Relaxed structures from a DFT study of a P vacancy near the interface of HfO2 on In-terminated InP(001)

They can include metastable forms and reference structures, such as a clean host or a free molecule. Learned potentials proposed many of the starting structures, and made any amorphous part.

A periodic cell (H2Hf40In48O91P39, charge -1), relaxed in HSE06:
220
Lattice="11.8136 0 0 0 11.8136 0 -0.8021 0.7051 27.9106" pbc="T T T"
H 9.499 10.493 0.149
O 1.34 1.611 0.231
In 9.147 5.631 0.218
In 11.753 8.872 0.316
In 5.272 9.34 0.303
In 8.746 0.182 0.635
In 11.578 3.158 0.819
In 2.721 0.131 1.206
P 7.18 4.501 1.523
P 4.014 7.576 1.645
P 1.363 4.849 1.735
P 10.105 7.506 1.693
P 6.945 10.568 1.809
P 4.291 1.927 1.9
P 10.055 1.69 2.153
P 1.06 10.376 2.152
In 5.645 6.069 2.99
In 8.514 9.022 3.128
In 2.638 3.339 3.348
In 11.593 6.085 3.309
In 5.586 0.216 3.361
In 8.464 3.206 3.367
In 2.646 8.826 3.466
In 11.528 0.258 3.627
P 7.014 7.559 4.588
P 4.268 4.714 4.701
P 7.105 1.63 4.808
P 9.987 4.687 4.751
P 10 10.398 4.754
P 4.053 10.54 4.771
P 1.159 1.92 4.963
P 1.251 7.325 5.008
In 5.626 3.152 6.185
In 8.462 6.146 6.155
In 5.587 9.032 6.157
In 11.524 8.963 6.239
In 8.578 11.92 6.233
In 2.607 0.251 6.256
In 11.401 3.486 6.581
In 2.805 5.762 6.566
P 9.999 1.615 7.693
P 4.134 1.717 7.659
P 7.058 4.633 7.701
P 9.983 7.527 7.654
P 4.172 7.601 7.716
P 1.134 10.53 7.686
P 7.087 10.451 7.664
In 2.703 3.593 8.727
In 11.39 5.686 8.777
In 8.489 3.061 9.144
In 2.559 8.978 9.145
In 5.574 11.963 9.051
In 11.533 0.233 9.194
In 5.628 6.142 9.215
In 8.598 9.019 9.171
P 1.254 1.935 10.385
P 1.011 7.361 10.427
P 4.069 10.541 10.517
P 7.027 1.555 10.592
P 9.97 4.549 10.58
P 4.046 4.699 10.635
P 7.131 7.58 10.676
P 10.113 10.443 10.656
In 2.629 0.344 11.859
In 5.496 3.081 11.93
In -0.23 3.231 12.032
In 5.562 9.104 11.983
In 8.556 11.888 12.034
In 8.572 6.004 12.103
In 2.472 6.132 12.12
In -0.317 8.821 12.146
P 1.299 10.555 13.339
P 10.027 1.668 13.385
P 6.967 4.503 13.413
P 4.108 1.653 13.546
P 4.068 7.71 13.468
P 7.037 10.477 13.545
P 0.943 4.766 13.719
P 9.999 7.325 13.712
In 11.355 11.807 14.64
In 2.816 3.454 14.721
In 5.587 6.14 14.731
In 8.319 2.875 14.792
In 8.397 8.867 14.968
In 2.955 9.441 14.967
In 5.757 12.119 14.988
O 10.171 10.159 15.159
O 3.978 5.086 15.584
In 11.021 5.992 15.747
O 7.184 1.503 15.894
O 9.473 4.289 15.854
O 7.038 7.17 15.858
O 4.46 10.659 15.971
H 2.116 8.965 16.39
O -0.411 7.92 16.733
O -0.229 11.812 16.717
O 2.519 3.087 16.781
Hf 10.701 9.845 17.034
O 0.951 5.638 17.117
O 8.592 9.033 17.13
Hf 3.115 5.117 17.413
O 5.045 1.156 17.626
O 6.986 3.611 17.708
Hf 8.918 4.072 17.754
O 2.98 7.126 17.84
Hf 7.17 7.413 17.84
O 6.797 11.237 17.789
O 9.093 2.03 17.889
O 10.264 5.726 17.879
Hf 4.816 10.86 17.913
O -0.045 2.792 17.958
Hf 7.08 1.517 18.14
Hf 3.379 2.027 18.239
Hf 0.962 7.541 18.224
O 5.799 8.814 18.249
O 4.381 3.869 18.349
O 0.611 9.539 18.307
O 9.741 11.101 18.309
Hf 10.904 1.056 18.358
O 5.461 6.326 18.391
O 2.918 11.79 18.412
Hf 0.065 4.532 18.778
O 7.843 5.607 18.886
Hf 8.085 10.182 19.036
O 2.032 4.852 19.196
Hf 5.981 4.564 19.437
Hf 4.232 7.678 19.417
O 8.489 7.979 19.381
O 3.975 9.788 19.524
O 9.915 4.147 19.578
O 0.421 11.875 19.601
Hf 1.858 10.439 19.669
O 6.282 2.588 19.847
O -0.233 6.846 19.854
O 2.128 8.185 19.949
O 7.699 12.278 19.889
Hf 9.508 6.315 19.97
O 3.065 2.468 20.158
O 10.387 1.484 20.505
O 4.129 5.607 20.529
O 6.787 9.822 20.645
O 9.468 10.154 20.619
O 4.997 12.118 20.716
O 0.304 4.055 20.766
Hf 2.305 4.304 21.156
O 0.539 9.895 21.344
Hf 10.947 11.473 21.259
Hf 6.751 1.411 21.411
O 4.835 7.999 21.37
Hf 4.957 10.217 21.436
Hf 10.234 3.288 21.456
O 6.493 5.016 21.475
O 2.825 11.093 21.495
O 9.3 5.23 21.704
Hf 1.002 7.8 21.738
Hf 3.381 1.266 21.781
O 8.236 2.755 22.05
Hf 8.198 9.914 22.151
O 1.984 2.693 22.328
Hf 5.01 6.132 22.337
O 1.822 5.973 22.371
O 5.003 2.117 22.547
O 8.191 8 22.54
O 6.731 11.426 22.63
O 0.431 12.266 22.614
O 9.692 11.183 22.864
O -0.438 7.731 22.974
O 2.304 8.763 22.983
O 3.934 4.54 23.111
O -0.618 3.352 23.216
Hf 7.874 4.628 23.162
Hf 1.622 10.688 23.27
O 4.647 10.17 23.429
O 2.72 0.743 23.756
Hf 0.752 2.071 23.911
O 6.522 6.062 23.862
O 4.031 6.805 24.139
O 6.573 3.278 24.349
O 9.09 5.96 24.322
O 8.031 9.862 24.301
O -0.049 10.029 24.334
Hf 4.626 3.019 24.432
Hf 2.216 5.676 24.423
Hf 8.046 7.761 24.515
O 8.975 3.471 24.603
Hf 6.242 10.91 24.635
O 2.176 3.597 24.696
O 10.839 0.902 24.766
O 0.169 5.908 24.843
O 5.995 8.46 24.812
Hf 3.744 8.803 24.81
Hf 9.888 10.804 24.844
O 5.199 0.909 24.946
Hf -0.105 8.054 24.945
O 2.468 10.372 25.121
Hf 10.409 4.701 25.253
O 1.963 7.608 25.288
O 7.949 12.06 25.273
O 9.8 8.586 25.402
Hf 7.837 2.168 25.63
Hf 5.502 6.544 25.726
Hf 3.383 12.095 25.792
O 1.427 1.238 25.909
O -0.081 3.237 25.863
O 4.982 4.611 25.989
O 4.829 10.443 26.132
O 3.713 2.392 26.413
O 7.355 6.865 26.415
Hf -0.619 1.223 26.656
Hf 1.848 3.272 26.68
O 2.219 5.238 26.693
O 4.168 7.747 26.652
O 10.689 11.088 26.803
O 9.408 2.041 26.967
O 0.236 8.243 27.107
O 9.818 5.072 27.195
O 6.74 2.261 27.32
In 2.022 7.175 27.526
In 5.131 3.477 27.848
O 3.101 11.61 27.766

A periodic cell (H2Hf40In48O91P39, charge -2, net moment 1 μB), relaxed in HSE06:
220
Lattice="11.8136 0 0 0 11.8136 0 -0.8021 0.7051 27.9106" pbc="T T T"
H 9.406 10.512 0.015
O 1.337 1.604 0.227
In 9.144 5.621 0.222
In 11.755 8.845 0.303
In 5.275 9.335 0.311
In 8.699 0.164 0.639
In 11.559 3.135 0.831
In 2.721 0.12 1.208
P 7.183 4.487 1.506
P 4.024 7.563 1.642
P 1.347 4.839 1.722
P 10.091 7.508 1.681
P 6.935 10.549 1.839
P 4.303 1.913 1.874
P 10.031 1.656 2.149
P 1.069 10.333 2.109
In 5.664 6.054 2.991
In 8.507 9.003 3.16
In 2.647 3.321 3.319
In 11.571 6.078 3.304
In 5.579 0.213 3.381
In 8.453 3.195 3.375
In 2.647 8.813 3.465
In 11.527 0.19 3.583
P 7.025 7.532 4.616
P 4.269 4.707 4.667
P 9.987 4.665 4.739
P 7.085 1.634 4.829
P 9.989 10.385 4.771
P 4.059 10.519 4.777
P 1.183 1.831 4.852
P 1.226 7.333 4.988
In 2.61 0.245 6.247
In 5.584 3.155 6.205
In 8.5 6.125 6.183
In 5.587 9.015 6.177
In 11.507 8.946 6.269
In 8.58 11.932 6.255
In 11.554 3.481 6.504
In 2.752 5.729 6.515
P 10.029 1.652 7.654
P 4.048 1.773 7.688
P 7.04 4.638 7.703
P 10.039 7.462 7.714
P 4.126 7.587 7.697
P 1.124 10.538 7.688
P 7.079 10.455 7.676
In 2.542 3.716 8.734
In -0.237 5.66 8.897
In 5.546 12.005 9.028
In 8.516 3.083 9.119
In 11.51 0.251 9.186
In 5.592 6.149 9.205
In 2.561 9 9.153
In 8.612 9 9.162
P 1.224 1.94 10.408
P 1.022 7.458 10.522
P 4.07 10.571 10.519
P 7.023 1.587 10.565
P 9.955 4.576 10.591
P 4.008 4.721 10.642
P 7.11 7.588 10.667
P 10.098 10.457 10.66
In 2.615 0.36 11.862
In 5.487 3.108 11.904
In -0.263 3.246 12.038
In 5.557 9.123 11.976
In 8.535 11.911 12.012
In 8.554 6.021 12.1
In 2.475 6.172 12.151
In -0.317 8.887 12.196
P 10 1.679 13.391
P 6.948 4.52 13.416
P 1.302 10.605 13.39
P 4.113 1.672 13.537
P 4.074 7.743 13.493
P 7.036 10.492 13.543
P 0.931 4.777 13.733
P 9.985 7.345 13.717
In 2.812 3.462 14.714
In 5.582 6.157 14.734
In 11.342 11.846 14.658
In 8.297 2.892 14.788
In 8.394 8.884 14.968
In 2.952 9.464 14.987
In 5.753 12.133 14.976
O 10.17 10.18 15.169
O 3.974 5.094 15.587
In 11.027 5.995 15.729
O 7.177 1.511 15.903
O 9.47 4.294 15.854
O 7.04 7.176 15.868
O 4.465 10.678 15.983
H 2.139 8.973 16.424
O -0.404 7.927 16.73
O -0.225 11.82 16.734
O 2.522 3.088 16.781
Hf 10.703 9.85 17.036
O 0.956 5.642 17.123
O 8.597 9.042 17.137
Hf 3.114 5.114 17.41
O 5.049 1.161 17.641
O 6.99 3.614 17.711
Hf 8.924 4.076 17.752
O 2.987 7.122 17.844
Hf 7.176 7.416 17.843
O 6.804 11.24 17.793
O 9.098 2.033 17.893
O 10.269 5.729 17.88
Hf 4.823 10.867 17.92
O -0.038 2.794 17.962
Hf 7.085 1.519 18.139
Hf 3.38 2.03 18.241
Hf 0.968 7.546 18.218
O 4.386 3.87 18.348
O 5.804 8.817 18.251
O 0.608 9.543 18.316
O 9.747 11.105 18.319
Hf 10.908 1.061 18.367
O 5.471 6.33 18.398
O 2.92 11.792 18.417
Hf 0.071 4.536 18.779
O 7.849 5.608 18.886
Hf 8.09 10.183 19.037
O 2.038 4.842 19.199
Hf 5.986 4.564 19.435
Hf 4.238 7.678 19.417
O 8.5 7.978 19.383
O 3.979 9.788 19.526
O 9.922 4.146 19.576
O 0.429 11.878 19.609
Hf 1.863 10.438 19.671
O 6.287 2.588 19.849
O -0.223 6.845 19.852
O 2.133 8.186 19.948
O 7.704 12.277 19.893
Hf 9.516 6.314 19.966
O 3.074 2.467 20.161
O 10.39 1.48 20.51
O 4.132 5.608 20.528
O 6.792 9.817 20.644
O 9.473 10.148 20.622
O 5.001 12.113 20.713
O 0.307 4.057 20.768
Hf 2.31 4.3 21.159
O 0.543 9.89 21.345
Hf 10.951 11.467 21.261
Hf 6.755 1.409 21.41
O 4.839 7.998 21.372
Hf 4.964 10.214 21.439
Hf 10.238 3.286 21.455
O 6.497 5.014 21.471
O 2.83 11.088 21.497
O 9.305 5.228 21.702
Hf 1.008 7.794 21.734
Hf 3.384 1.261 21.782
O 8.239 2.753 22.046
Hf 8.201 9.908 22.153
O 1.985 2.685 22.325
Hf 5.013 6.128 22.336
O 1.826 5.969 22.371
O 5.007 2.11 22.545
O 8.193 7.995 22.54
O 6.73 11.418 22.625
O 0.435 12.257 22.615
O 9.694 11.177 22.864
O -0.436 7.724 22.965
O 2.307 8.757 22.981
O 3.936 4.532 23.102
O -0.611 3.338 23.207
Hf 7.88 4.626 23.16
Hf 1.627 10.681 23.271
O 4.651 10.163 23.431
O 2.722 0.735 23.755
Hf 0.756 2.064 23.913
O 6.526 6.055 23.858
O 4.034 6.797 24.135
O 6.581 3.271 24.344
O 9.097 5.957 24.322
O 8.03 9.856 24.304
O -0.045 10.021 24.335
Hf 4.631 3.014 24.433
Hf 2.221 5.667 24.427
Hf 8.048 7.754 24.517
O 8.984 3.472 24.59
Hf 6.243 10.909 24.634
O 2.184 3.587 24.693
O 10.847 0.891 24.765
O 0.171 5.898 24.838
O 5.997 8.447 24.807
Hf 3.748 8.793 24.814
Hf 9.89 10.799 24.845
O 5.201 0.901 24.94
Hf -0.101 8.043 24.939
O 2.473 10.364 25.121
O 7.957 12.067 25.242
Hf 10.41 4.695 25.263
O 1.966 7.598 25.284
O 9.804 8.581 25.396
Hf 7.852 2.167 25.626
Hf 5.506 6.536 25.726
O -0.07 3.228 25.848
Hf 3.387 12.088 25.793
O 1.431 1.227 25.911
O 4.978 4.601 25.971
O 4.837 10.435 26.133
O 3.716 2.383 26.4
O 7.361 6.856 26.409
O 4.172 7.734 26.646
Hf -0.619 1.215 26.658
Hf 1.851 3.26 26.682
O 2.223 5.227 26.684
O 10.675 11.082 26.805
O 9.424 2.06 26.951
O 0.231 8.216 27.091
O 9.817 5.066 27.193
O 6.736 2.251 27.303
In 2.012 7.153 27.542
In 5.134 3.473 27.843
O 3.108 11.604 27.762

A periodic cell (H2Hf40In48O91P39, charge -3), relaxed in HSE06:
220
Lattice="11.8136 0 0 0 11.8136 0 -0.8021 0.7051 27.9106" pbc="T T T"
O 1.35 1.605 0.22
In 9.169 5.599 0.219
In 11.765 8.807 0.287
In 5.297 9.33 0.318
In 8.693 0.147 0.651
In 11.573 3.121 0.832
In 2.743 0.125 1.203
P 7.258 4.459 1.54
P 4.069 7.539 1.634
P 1.357 4.837 1.706
P 10.105 7.481 1.683
P 4.343 1.91 1.844
P 6.953 10.526 1.857
P 1.105 10.295 2.036
P 10.041 1.638 2.144
In 5.717 6.025 3.001
In 8.525 8.971 3.181
In 2.697 3.333 3.284
In 11.592 6.061 3.322
In 5.612 0.218 3.392
In 2.688 8.82 3.432
In 11.529 0.091 3.5
In 8.536 3.191 3.452
P 7.096 7.472 4.647
P 1.291 1.659 4.66
P 4.29 4.718 4.654
P 9.99 10.371 4.778
P 4.114 10.486 4.763
P 7.088 1.651 4.851
P 10.14 4.586 4.85
P 1.234 7.394 4.936
In 5.532 3.137 6.247
In 8.584 6.062 6.243
In 5.643 8.995 6.181
In 2.694 0.235 6.251
In 11.526 8.956 6.291
In 8.564 11.919 6.265
In -0.041 3.12 6.426
In 2.757 5.832 6.451
P 10.008 1.618 7.665
P 3.947 1.849 7.737
P 7.016 4.647 7.707
P 4.132 7.639 7.693
P 7.077 10.457 7.695
P 1.123 10.578 7.683
P 10.092 7.458 7.767
In 1.849 3.996 8.473
In 5.509 0.26 8.972
In 8.527 3.125 9.106
In 2.585 9.078 9.15
In 11.49 0.25 9.232
In -0.141 5.915 9.229
In 5.494 6.113 9.216
In 8.591 8.984 9.178
P 1.18 1.951 10.422
P 6.993 1.643 10.541
P 3.794 4.656 10.478
P 4.079 10.636 10.527
P 9.925 4.628 10.624
P 7.048 7.575 10.655
P 1.068 7.68 10.694
P 10.047 10.466 10.69
In 5.377 3.173 11.803
In 2.572 0.391 11.861
In -0.302 3.245 12.042
In 5.533 9.144 11.965
In 8.479 11.955 11.992
In 8.487 6.037 12.115
In 2.499 6.167 12.131
In 11.446 8.996 12.311
P 9.937 1.709 13.402
P 6.86 4.529 13.386
P 4.096 1.708 13.513
P 4.056 7.77 13.501
P 7.01 10.513 13.54
P 1.285 10.678 13.461
P 0.903 4.801 13.732
P 9.938 7.363 13.73
In 2.785 3.477 14.699
In 5.557 6.185 14.729
In 11.3 11.911 14.681
In 8.222 2.925 14.77
In 5.72 12.161 14.949
In 8.368 8.914 14.971
In 2.931 9.48 15.001
O 10.155 10.208 15.175
O 3.956 5.106 15.587
In 11.019 5.999 15.705
O 9.425 4.305 15.843
O 7.143 1.523 15.91
O 7.024 7.181 15.877
O 4.454 10.696 15.986
H 2.158 8.969 16.46
O -0.405 7.936 16.723
O 2.514 3.087 16.778
O -0.232 11.832 16.752
Hf 10.698 9.858 17.032
O 0.954 5.648 17.128
O 8.59 9.052 17.144
Hf 3.104 5.108 17.403
O 5.042 1.161 17.659
O 6.984 3.614 17.717
Hf 8.919 4.074 17.744
O 2.99 7.113 17.85
Hf 7.174 7.415 17.843
O 6.8 11.24 17.799
O 9.091 2.031 17.896
O 10.265 5.726 17.87
Hf 4.819 10.871 17.917
O -0.049 2.8 17.959
Hf 7.078 1.519 18.135
Hf 3.37 2.032 18.239
Hf 0.968 7.553 18.205
O 5.797 8.815 18.249
O 4.383 3.869 18.344
O 0.598 9.549 18.322
O 9.744 11.107 18.326
Hf 10.901 1.066 18.377
O 5.476 6.331 18.413
O 2.914 11.792 18.419
Hf 0.068 4.543 18.775
O 7.85 5.605 18.885
Hf 8.091 10.183 19.037
O 2.038 4.822 19.197
Hf 5.984 4.558 19.435
Hf 4.239 7.681 19.413
O 8.503 7.975 19.383
O 3.979 9.788 19.527
O 9.922 4.145 19.573
O 0.431 11.883 19.616
Hf 1.861 10.439 19.67
O -0.22 6.837 19.838
O 6.287 2.583 19.855
O 2.132 8.187 19.942
O 7.706 12.272 19.895
Hf 9.516 6.31 19.961
O 3.078 2.46 20.163
O 10.389 1.478 20.518
O 4.131 5.586 20.536
O 6.795 9.807 20.646
O 9.477 10.143 20.622
O 5.006 12.107 20.722
O 0.305 4.057 20.767
Hf 2.309 4.292 21.153
O 0.546 9.885 21.345
Hf 10.956 11.462 21.264
Hf 6.759 1.402 21.411
O 4.84 7.987 21.367
Hf 4.968 10.207 21.439
Hf 10.243 3.286 21.453
O 6.503 5.007 21.471
O 2.834 11.083 21.498
O 9.309 5.224 21.701
Hf 1.019 7.787 21.73
Hf 3.39 1.256 21.786
O 8.243 2.748 22.044
Hf 8.208 9.898 22.152
O 1.987 2.679 22.324
Hf 5.017 6.116 22.334
O 1.84 5.963 22.367
O 8.203 7.985 22.537
O 5.012 2.105 22.55
O 6.738 11.407 22.626
O 0.441 12.249 22.617
O 9.7 11.17 22.864
O -0.429 7.71 22.955
O 2.313 8.749 22.976
O 3.95 4.526 23.122
O -0.604 3.33 23.206
Hf 7.888 4.616 23.161
Hf 1.634 10.673 23.272
O 4.66 10.148 23.43
O 2.728 0.728 23.755
Hf 0.764 2.056 23.917
O 6.537 6.046 23.857
O 4.049 6.792 24.132
O 9.11 5.943 24.32
O 8.046 9.843 24.301
O -0.035 10.005 24.33
Hf 4.646 3.002 24.443
O 6.594 3.26 24.351
Hf 2.24 5.655 24.428
Hf 8.062 7.741 24.515
O 8.995 3.458 24.582
Hf 6.255 10.892 24.634
O 2.197 3.572 24.69
O 10.864 0.876 24.768
O 0.186 5.882 24.825
O 6.016 8.441 24.807
Hf 3.757 8.781 24.821
Hf 9.902 10.785 24.845
O 5.215 0.881 24.934
Hf -0.087 8.023 24.93
O 2.482 10.354 25.12
O 7.971 12.053 25.235
Hf 10.429 4.674 25.252
O 1.979 7.586 25.278
O 9.818 8.565 25.392
Hf 7.874 2.151 25.627
Hf 5.522 6.525 25.725
O -0.05 3.207 25.834
Hf 3.403 12.076 25.795
O 1.446 1.209 25.918
O 5.003 4.592 25.992
O 4.849 10.418 26.131
O 3.733 2.369 26.383
O 7.377 6.845 26.409
O 4.187 7.718 26.637
Hf -0.602 1.195 26.663
Hf 1.873 3.244 26.68
O 2.239 5.215 26.67
O 10.679 11.062 26.799
O 9.448 2.054 26.941
O 0.238 8.18 27.075
O 9.842 5.048 27.179
O 6.75 2.229 27.295
In 2.016 7.128 27.558
O 3.139 11.602 27.762
In 5.176 3.472 27.863
H 8.607 11.224 27.901

A periodic cell (H2Hf40In48O91P39, charge -3), relaxed in HSE06:
220
Lattice="11.8136 0 0 0 11.8136 0 -0.8021 0.7051 27.9106" pbc="T T T"
O 1.328 1.62 0.218
In 9.133 5.623 0.226
In 11.749 8.84 0.292
In 5.28 9.347 0.322
In 8.665 0.161 0.642
In 11.549 3.136 0.85
In 2.718 0.129 1.203
P 7.169 4.493 1.48
P 4.029 7.573 1.637
P 1.338 4.85 1.71
P 10.058 7.535 1.652
P 4.315 1.909 1.849
P 6.925 10.554 1.865
P 10.008 1.647 2.144
P 1.063 10.336 2.066
In 5.669 6.057 2.999
In 8.495 9.007 3.195
In 2.667 3.321 3.291
In 11.544 6.119 3.274
In 5.575 0.225 3.412
In 8.422 3.199 3.369
In 2.647 8.847 3.451
In 11.516 0.162 3.561
P 4.265 4.715 4.643
P 7.026 7.527 4.642
P 9.971 4.675 4.678
P 1.203 1.787 4.766
P 9.976 10.394 4.791
P 4.06 10.526 4.795
P 7.067 1.655 4.859
P 1.204 7.383 4.929
In 5.536 3.174 6.231
In 8.536 6.113 6.192
In 5.561 8.993 6.212
In 2.613 0.278 6.256
In 11.505 8.946 6.277
In 8.595 11.97 6.292
In -0.094 3.601 6.383
In 2.57 5.604 6.436
P 10.107 1.724 7.598
P 4.046 7.513 7.639
P 3.965 1.854 7.743
P 7.042 4.643 7.702
P 10.109 7.404 7.75
P 1.127 10.548 7.689
P 7.076 10.46 7.681
In 2.347 3.852 8.907
In 5.514 0.228 9.002
In 8.551 3.087 9.082
In -0.119 5.619 9.05
In 2.58 8.993 9.13
In 8.63 8.977 9.144
In 11.5 0.27 9.171
In 5.556 6.152 9.174
P 7.034 1.599 10.538
P 1.209 1.893 10.482
P 4.077 10.571 10.511
P 9.941 4.567 10.622
P 1.046 7.515 10.585
P 7.098 7.581 10.646
P 4.033 4.739 10.693
P 10.095 10.459 10.651
In 2.616 0.321 11.89
In 5.51 3.105 11.906
In 5.564 9.124 11.962
In 8.525 11.911 11.988
In -0.281 3.229 12.066
In 8.534 6.026 12.097
In 2.497 6.193 12.181
In -0.324 8.916 12.217
P 9.982 1.664 13.405
P 6.954 4.517 13.436
P 1.306 10.593 13.44
P 4.126 1.666 13.538
P 4.094 7.761 13.519
P 7.039 10.492 13.539
P 0.933 4.777 13.747
P 9.978 7.348 13.715
In 2.82 3.456 14.709
In 5.588 6.156 14.738
In 11.342 11.851 14.668
In 8.298 2.888 14.798
In 8.395 8.885 14.966
In 2.961 9.457 15.02
In 5.76 12.13 14.975
O 10.168 10.183 15.179
O 3.978 5.092 15.591
In 11.041 5.989 15.712
O 7.18 1.504 15.918
O 9.486 4.288 15.859
O 7.049 7.173 15.876
O 4.476 10.681 15.998
H 2.174 8.973 16.478
O -0.39 7.925 16.725
O -0.219 11.815 16.745
O 2.529 3.081 16.782
Hf 10.705 9.845 17.039
O 0.964 5.639 17.13
O 8.603 9.042 17.144
Hf 3.116 5.106 17.41
O 5.056 1.16 17.657
O 6.999 3.613 17.713
Hf 8.933 4.076 17.752
Hf 7.185 7.414 17.846
O 6.813 11.238 17.799
O 9.107 2.033 17.897
O 10.277 5.731 17.886
O 2.997 7.111 17.851
Hf 4.832 10.869 17.932
O -0.026 2.789 17.968
Hf 7.094 1.517 18.14
Hf 3.384 2.026 18.245
Hf 0.977 7.544 18.215
O 5.814 8.816 18.257
O 0.603 9.539 18.328
O 9.753 11.103 18.327
Hf 10.915 1.058 18.371
O 4.393 3.868 18.35
O 5.483 6.329 18.401
O 2.923 11.79 18.421
Hf 0.079 4.533 18.781
O 7.858 5.605 18.887
Hf 8.097 10.178 19.039
O 2.046 4.829 19.203
Hf 5.995 4.561 19.433
Hf 4.245 7.673 19.421
O 8.511 7.973 19.387
O 3.984 9.783 19.53
O 9.93 4.14 19.574
O 0.438 11.877 19.615
Hf 1.868 10.433 19.673
O 6.295 2.586 19.851
O -0.212 6.843 19.853
O 2.139 8.183 19.948
O 7.711 12.273 19.898
Hf 9.527 6.31 19.963
O 3.081 2.464 20.163
O 10.393 1.473 20.51
O 4.134 5.616 20.525
O 6.797 9.81 20.643
O 9.478 10.139 20.625
O 5.003 12.107 20.706
O 0.311 4.057 20.77
Hf 2.314 4.296 21.165
O 0.547 9.885 21.344
Hf 10.956 11.46 21.261
Hf 6.756 1.406 21.41
O 4.845 7.998 21.376
Hf 4.97 10.211 21.444
Hf 10.239 3.278 21.452
O 6.5 5.012 21.466
O 2.835 11.081 21.499
O 9.309 5.225 21.698
Hf 1.01 7.787 21.733
Hf 3.386 1.254 21.781
O 8.242 2.749 22.042
Hf 8.203 9.904 22.153
O 1.987 2.676 22.322
Hf 5.015 6.125 22.335
O 1.824 5.965 22.373
O 5.009 2.101 22.541
O 8.194 7.993 22.539
O 6.723 11.408 22.618
O 0.438 12.248 22.615
O 9.694 11.176 22.862
O -0.435 7.721 22.96
O 2.307 8.751 22.982
O 3.937 4.524 23.083
O -0.607 3.318 23.192
Hf 7.885 4.626 23.157
Hf 1.63 10.675 23.274
O 4.649 10.16 23.434
O 2.722 0.73 23.755
Hf 0.756 2.058 23.913
O 6.529 6.051 23.851
O 4.033 6.79 24.13
O 6.584 3.268 24.332
O 9.101 5.957 24.32
O 8.027 9.854 24.304
O -0.044 10.019 24.334
Hf 4.63 3.013 24.429
Hf 2.219 5.666 24.435
Hf 8.048 7.752 24.517
O 8.988 3.476 24.581
Hf 6.241 10.91 24.634
O 2.188 3.585 24.686
O 10.854 0.886 24.763
O 0.167 5.895 24.838
O 5.995 8.438 24.801
Hf 3.747 8.784 24.822
Hf 9.888 10.8 24.844
O 5.202 0.897 24.934
Hf -0.1 8.04 24.937
O 2.474 10.359 25.124
O 7.961 12.076 25.209
Hf 10.405 4.697 25.279
O 1.965 7.595 25.286
O 9.804 8.581 25.39
Hf 7.856 2.169 25.619
Hf 5.506 6.53 25.724
O -0.065 3.224 25.827
Hf 3.389 12.085 25.794
O 1.431 1.222 25.916
O 4.97 4.595 25.944
O 4.843 10.432 26.135
O 3.715 2.379 26.384
O 7.364 6.85 26.398
O 4.175 7.723 26.638
Hf -0.623 1.219 26.66
Hf 1.851 3.255 26.678
O 2.222 5.224 26.675
O 10.656 11.086 26.801
O 9.429 2.078 26.932
O 0.221 8.207 27.081
O 9.815 5.069 27.195
O 6.728 2.25 27.285
In 1.988 7.136 27.57
In 5.133 3.477 27.835
H 8.524 11.243 27.833
O 3.115 11.611 27.759
